Calculated properties

ordered Ba0.5Sr0.5NbO3 (No. 123) / GGA-PBEsol (remark: doubtful: it includes the strain energy of another functional's geometry) / formation energy from the elements: -2.88 eV/atom
SrHgAsBr (Pmm2) / GGA-PBEsol / volume: 29.3 Å3/atom
Ga3N2P (No. 156), +2.4% biaxial strain parallel to (0001), zero out-of-plane strain / DFT-LDA / electronic density of states near the Fermi level (within about 0.4 eV): 0.046 states/eV per atom
Na2PNO6 (No. 6) / HSE06@PBE / theoretical smallest direct gap: 5.203 eV
CrOI, 2D form / PBE+U (remark: not the ground state) / CBM depth below vacuum: 4.70 eV
rocksalt tantalum monocarbide (No. 225), ε_[001] = +3%, uniaxial / GGA-PBE (remark: doubtful) / total energy per atom referenced to zero strain: 21.33 meV atom⁻¹
ScAl3O6 (Cm), +1.2% biaxial strain in the (100) plane / vdW-DF-cx / directionally averaged hole effective mass (harmonic mean): 3.616 m₀
DyFe9Ge4 (No. 140) / GGA-PBE / volume: 13.6 Å3/atom